Computed values

formula  space group  case  theory  result
corundum (alumina)  -  -  r²SCAN, without spin-orbit coupling, over all directions  electron effective mass 0.40 m_e
F36Ga8HfIn2Mn  C2, No. 5  -  DFT-r2SCAN  density 4.67 g/cm³; energy above competing phases 37 meV/atom; cohesive energy 4.41 eV/atom
HfP2Sc  I41/amd, No. 141  -  r²SCAN+rVV10  theoretical band gap 0.0 eV
OY2  P-3m1, No. 164  (0001) facet  DFT-r2SCAN  work function 2.4 eV
AgPt3Sn4  P63/mmc, No. 194  (30-31) facet  r²SCAN+rVV10  surface energy 1.3 J/m2
Ge8Ni8Y3  I4/mmm, No. 139  -  DFT-r2SCAN  density 7.62 g/cm³; energy above competing phases 60 meV/atom; cohesive energy 4.80 eV/atom; states at Fermi level 0.49 per eV per atom
AlGa2N3  I-4m2, No. 119  (100) facet  DFT-r2SCAN  ionization potential 5.9 eV
GeHg2Se2Te2  C2, No. 5  -  DFT-HSE06  theoretical least direct gap 0.73 eV; theoretical band gap with spin-orbit coupling 0.60 eV
tetragonal lanthanum vanadate  -  -  DFT-r2SCAN  density 4.63 g/cm³; energy above competing phases -172 meV/atom; cohesive energy 6.60 eV/atom
C2GdKO6  Pmc21, No. 26  (100) facet  DFT-r2SCAN  surface energy 0.6 J/m2
LiZnSnSbO6  Pnn2  (010) surface, atoms: as cut  band alignment in G0W0 (on r²SCAN's bands)  ionisation energy by G0W0 10.33 eV; electron affinity by G0W0 5.90 eV
Cd14SnTe16  I-42m, No. 121  -  r²SCAN+rVV10  density 5.75 g/cm³; energy above competing phases 33 meV/atom; cohesive energy 2.46 eV/atom
AgCd2InSe4  I-42m, No. 121  -  HSE06+D3  formation energy -0.6 eV/atom
neodymium tantalate  Pbca, No. 61  -  r²SCAN, with faces that a learned potential relaxed and DFT didn't  formation energy of a 5 nm particle, from slabs that a learned potential relaxed and DFT didn't -3.308 eV per atom
CsPr3Ru6Ir2Si6Sb2  P-4m2  -  DFT-r2SCAN  shear modulus 55 GPa; Young's modulus 136 GPa
Hg(HF2)F·H2O  P21/m, No. 11  -  G0W0 from r²SCAN  theoretical band gap by G0W0 5.61 eV
Ag2Ba2O5  P42/m, No. 84  -  DFT-r2SCAN  shear modulus 29 GPa; Young's modulus 78 GPa
CoFe4Sb2Te2  Cm, No. 8  -  DFT-r2SCAN  mean surface energy of the equilibrium shape 0.32 J/m²; flatness of the equilibrium shape 1.07; elongation of the equilibrium shape 3.07; sphericity of the equilibrium shape 0.74; formation energy of a 5 nm particle 0.075 eV per atom
As2Ge2O7  P-1, No. 2  -  the study of doping limits (r²SCAN, against HSE06's band edges)  n-type doping limit below the conduction-band bottom 1.69 eV
Ge2Pt3  Pnma, No. 62  -  DFT (LDA)  shear modulus 59 GPa; Young's modulus 163 GPa
Ba2Si2Te  Fd-3m, No. 227  -  DFT-r2SCAN  formation energy -0.9 eV/atom
Lu2TiO5  Pnma  -  DFT-HSE06  theoretical band gap 5.2 eV
Be3WN4  I-42m  (101) surface  DFT-r2SCAN  surface energy 1.8 J/m2
TiMoTc2  Fm-3m  interstitial H  DFT-r2SCAN  binding energy of one added H atom -0.55 eV; volume that one added H atom takes up 3.0 Å³; change of the cell's net moment with one H atom added 0.00 μB
KAlOS  Cmce  (010) surface  DFT-r2SCAN  ionization potential 4.1 eV
Cd5InLiS7  Pm, No. 6  -  HSEsol  theoretical band gap 2.0 eV
CaCrF7Sr  Pnma, No. 62  -  r²SCAN+U  bulk modulus 69 GPa
Cu2InO4  I41/a, No. 88  -  r²SCAN+U+rVV10  bulk modulus 183 GPa
Hf4N8Sc3  R-3m, No. 166  -  r²SCAN+rVV10  magnetic moment 0.0 μB/atom
FeW4(N3)23NBr  P1  -  r²SCAN+rVV10  largest atomic moment 3.36 μB; magnetisation 0.00 T; lead of parallel spins over the best other order -7 meV per magnetic atom
Cs3TaTe4  Pnma, No. 62  (110) facet  r²SCAN+rVV10  surface energy 0.2 J/m2
YTeF  P-6m2  -  r²SCAN+rVV10  shear modulus 45 GPa; Young's modulus 114 GPa